First-principles data

| formula | space group | system | functional | remark | result |
|---|---|---|---|---|---|
| gallium arsenide (GaAs) | F-43m | ordered alloy with C substituting for 1 of 8 Ga atoms, neutral Ga7CAs8 cell of symmetry F-43m, in tension along [111], other stresses relaxed | r2SCAN | the structure may change to another form before the highest stress; run without spin, though a magnetic state lies lower at the highest stress | volume change (at 22.5% tensile strain) 18.2 % |
| orthorhombic nickel silicide (NiSi) | Pnma | MnP-type structure, axes b < a < c, in tension along [010], other stresses relaxed | r2SCAN | - | volume change (at 1% tensile strain) 0.1 %; volume change (at 2.5% tensile strain) 0.3 %; volume change (at 5% tensile strain) 0.6 %; volume change (at 7.5% tensile strain) 1.1 %; volume change (at 8.8% tensile strain) 1.2 %; volume change (at 10% tensile strain) 1.0 % |
| rhombohedral GeTe | R3m | polar rhombohedral structure, in tension along [10-10], other stresses relaxed | r2SCAN | past the peak, where the crystal may have given way | volume change (at 2.5% tensile strain) 0.4 % |
| hexagonal gallium nitride (GaN) | P63mc | wurtzite structure, in shear on (11-22) along [11-2-3], other stresses relaxed | r2SCAN | - | volume change (at 21% shear strain) -0.9 %; volume change (at 23.2% shear strain) -1.3 %; volume change (at 24.5% shear strain) -1.6 %; volume change (at 26.2% shear strain) -2.1 %; volume change (at 28% shear strain) -3.0 % |
| Si | Fd-3m | ordered alloy with Te substituting for 1 of 16 Si atoms, neutral Si15Te cell of symmetry F-43m, in shear on (111) along [11-2], other stresses relaxed | r2SCAN | - | volume change (at 1.4% shear strain) 0.0 %; volume change (at 3.5% shear strain) 0.0 %; volume change (at 7% shear strain) -0.2 %; volume change (at 8.8% shear strain) -0.3 %; volume change (at 10.5% shear strain) -0.4 %; volume change (at 14% shear strain) -0.7 % |
| cubic indium phosphide (InP) | F-43m | in tension along [211], other stresses relaxed | r2SCAN | - | volume change (at 1% tensile strain) 0.4 %; volume change (at 2.5% tensile strain) 1.1 %; volume change (at 5% tensile strain) 2.3 %; volume change (at 7.5% tensile strain) 3.5 %; volume change (at 10% tensile strain) 4.7 %; volume change (at 12.5% tensile strain) 6.1 % |
| cubic intermetallic RuAl | Pm-3m | in compression along [100], other stresses relaxed | r2SCAN | the structure may change to another form before the highest stress; past the first instability in r2SCAN | volume change (at 30% compressive strain) -0.1 % |
| TaN | P-6m2 | WC-type structure, in compression along [0001], other stresses relaxed | r2SCAN | - | volume change (at 0.8% compressive strain) -0.5 %; volume change (at 2% compressive strain) -1.3 %; volume change (at 4% compressive strain) -2.6 %; volume change (at 6% compressive strain) -3.8 %; volume change (at 8% compressive strain) -5.0 %; volume change (at 10% compressive strain) -6.2 % |
| cubic Au | Fm-3m | in tension along [111], other stresses relaxed | r2SCAN | past the first instability in r2SCAN | volume change (at 7.5% tensile strain) 2.3 %; volume change (at 10% tensile strain) 3.4 %; volume change (at 12.5% tensile strain) 4.7 %; volume change (at 15% tensile strain) 6.0 %; volume change (at 16.7% tensile strain) 7.1 %; volume change (at 17.5% tensile strain) 7.5 % |
| TaAl3 | I4/mmm | D022 structure, in tension along [110], other stresses relaxed | r2SCAN | - | volume change (at 1% tensile strain) 0.7 %; volume change (at 2.5% tensile strain) 1.8 %; volume change (at 5% tensile strain) 3.6 %; volume change (at 7.5% tensile strain) 5.4 %; volume change (at 10% tensile strain) 7.1 %; volume change (at 12.5% tensile strain) 8.8 % |
| TiN | Fm-3m | in biaxial tension in (111), equal strains in the plane, free along its normal | r2SCAN | past the first instability in r2SCAN | volume change (at 10% biaxial strain) 14.0 %; volume change (at 12% biaxial strain) 16.8 %; volume change (at 14% biaxial strain) 19.3 %; volume change (at 16% biaxial strain) 21.5 %; volume change (at 18% biaxial strain) 22.7 %; volume change (at 19% biaxial strain) 22.6 % |
| WSi2 | I4/mmm | C11b structure, in biaxial tension in (100), equal strains in the plane, free along its normal | r2SCAN | past the first instability in r2SCAN | volume change (at 10% biaxial strain) 15.1 %; volume change (at 11.4% biaxial strain) 16.9 %; volume change (at 12% biaxial strain) 17.5 %; volume change (at 13% biaxial strain) 18.3 %; volume change (at 14% biaxial strain) 17.4 % |
| cubic Ge | Fd-3m | in shear on (111) along [1-10], other stresses relaxed | r2SCAN | - | volume change (at 21% shear strain) -0.5 %; volume change (at 24.5% shear strain) -0.9 %; volume change (at 28% shear strain) -1.5 %; volume change (at 31.5% shear strain) -2.1 % |
| cubic Ta | Im-3m | under a constant hydrostatic pressure of 8 GPa, in tension along [111], other stresses relaxed, stress and strain counted from the hydrostatic state | r2SCAN | - | volume change (at 12.5% tensile strain) 3.3 %; volume change (at 15% tensile strain) 4.3 %; volume change (at 17.5% tensile strain) 5.3 %; volume change (at 20% tensile strain) 6.4 % |
| rhombohedral lithium tantalum oxide (LiTaO3) | R3c | LiNbO3-type structure, in uniaxial strain normal to (10-10), lateral lattice held | r2SCAN | - | volume change (at 9% tensile strain) 9.0 %; volume change (at 9.4% tensile strain) 9.4 %; volume change (at 9.8% tensile strain) 9.8 %; volume change (at 10.5% tensile strain) 10.5 %; volume change (at 12% tensile strain) 12.0 % |
| cubic Al | Fm-3m | in biaxial tension in (110), equal strains in the plane, free along its normal | r2SCAN | - | volume change (at 12% biaxial strain) 18.0 % |
| hexagonal aluminum nitride (AlN) | P63mc | wurtzite structure, in shear on (11-20) along [0001], other stresses relaxed | r2SCAN | - | volume change (at 21% shear strain) -0.7 %; volume change (at 24.5% shear strain) -1.1 % |
| cubic cobalt silicide (CoSi2) | Fm-3m | fluorite-type structure, in compression along [110], other stresses relaxed | r2SCAN | past the first instability in r2SCAN | volume change (at 14% compressive strain) -3.1 %; volume change (at 16% compressive strain) -4.1 %; volume change (at 18% compressive strain) -5.0 %; volume change (at 20% compressive strain) -6.0 %; volume change (at 21% compressive strain) -6.3 %; volume change (at 22% compressive strain) -6.3 % |
| MoSi2 | I4/mmm | C11b structure, in biaxial tension in (001), equal strains in the plane, free along its normal | r2SCAN | - | volume change (at 12% biaxial strain) 21.6 %; volume change (at 14% biaxial strain) 25.0 %; volume change (at 16% biaxial strain) 28.4 %; volume change (at 18% biaxial strain) 31.7 % |
| LiNbO3 | R3c | LiNbO3-type structure, in compression along [2-1-10], other stresses relaxed | r2SCAN | - | volume change (at 0.8% compressive strain) -0.4 %; volume change (at 2% compressive strain) -1.0 %; volume change (at 4% compressive strain) -2.0 %; volume change (at 6% compressive strain) -2.9 %; volume change (at 8% compressive strain) -3.7 %; volume change (at 10% compressive strain) -4.4 % |
| hexagonal tungsten carbide (WC) | P-6m2 | WC-type structure, in tension along [2-1-10], other stresses relaxed | r2SCAN | - | volume change (at 1% tensile strain) 0.6 %; volume change (at 2.5% tensile strain) 1.4 %; volume change (at 5% tensile strain) 2.8 %; volume change (at 7.5% tensile strain) 4.2 %; volume change (at 10% tensile strain) 5.6 %; volume change (at 12.5% tensile strain) 6.9 % |
| orthorhombic titanium silicide (TiSi2) | Fddd | C54 structure, axes b < a < c, in shear on (011) along [01-1], other stresses relaxed | r2SCAN | past the first instability in r2SCAN | volume change (at 21% shear strain) 5.3 %; volume change (at 24.5% shear strain) 6.7 %; volume change (at 28% shear strain) 8.1 %; volume change (at 31.5% shear strain) 9.6 % |
| ZnO | P63mc | wurtzite structure, in shear on (11-22) along [-1-123], other stresses relaxed | r2SCAN | - | volume change (at 21% shear strain) -2.6 %; volume change (at 24.5% shear strain) -3.7 %; volume change (at 26.2% shear strain) -4.2 %; volume change (at 28% shear strain) -4.9 % |
| cubic Cu | Fm-3m | in tension along [210], other stresses relaxed | r2SCAN | - | volume change (at 10% tensile strain) 1.6 % |
| cubic Mo | Im-3m | in tension along [111], other stresses relaxed | r2SCAN | past the first instability in r2SCAN | volume change (at 22.5% tensile strain) 8.4 %; volume change (at 25% tensile strain) 9.2 %; volume change (at 27.5% tensile strain) 9.7 % |
| cubic C | Fd-3m | in tension along [221], other stresses relaxed | r2SCAN | - | volume change (at 13.8% tensile strain) 12.4 %; volume change (at 14.4% tensile strain) 12.9 %; volume change (at 15% tensile strain) 13.4 % |
| cubic Ag | Fm-3m | in shear on (111) along [11-2], other stresses relaxed | r2SCAN | - | volume change (at 17.5% shear strain) 0.5 %; volume change (at 21% shear strain) 0.6 % |
| NiAl | Pm-3m | under a constant hydrostatic pressure of 8 GPa, in tension along [111], other stresses relaxed, stress and strain counted from the hydrostatic state | r2SCAN | past the first instability in r2SCAN | volume change (at 15% tensile strain) 8.0 %; volume change (at 17.5% tensile strain) 9.1 %; volume change (at 20% tensile strain) 10.3 %; volume change (at 22.5% tensile strain) 11.4 %; volume change (at 25% tensile strain) 12.6 %; volume change (at 27.5% tensile strain) 13.7 % |
| MgO | Fm-3m | in shear on (110) along [001], other stresses relaxed | r2SCAN | - | volume change (at 21% shear strain) 0.4 %; volume change (at 24.5% shear strain) 0.6 %; volume change (at 28% shear strain) 1.1 % |
| hexagonal SiC | P63mc | 4H polytype, in shear on (11-22) along [-1-123], other stresses relaxed | r2SCAN | - | volume change (at 1.4% shear strain) 0.0 %; volume change (at 3.5% shear strain) 0.0 %; volume change (at 7% shear strain) 0.0 %; volume change (at 10.5% shear strain) 0.0 %; volume change (at 14% shear strain) -0.1 %; volume change (at 17.5% shear strain) -0.3 % |
| trigonal SiO2 | P3121 | α-quartz structure, in shear on (10-11) along [-12-10], other stresses relaxed | r2SCAN | the indices depend on the axes' setting, which may be turned 180° about c from the usual one | volume change (at 21% shear strain) -6.6 %; volume change (at 24.5% shear strain) -7.9 %; volume change (at 28% shear strain) -8.9 %; volume change (at 31.5% shear strain) -9.5 %; volume change (at 33.2% shear strain) -9.4 %; volume change (at 35% shear strain) -9.4 % |
| hexagonal Si3N4 | P63/m | β-Si3N4-type structure, in compression along [0001], other stresses relaxed | r2SCAN | past the peak, where the crystal may have given way; past the first instability in r2SCAN | volume change (at 26% compressive strain) -17.1 % |